DFT results

rhombohedral KF2 (R-3m) / r2SCAN (remark: without LO-TO splitting) / top optical phonon 548 cm⁻¹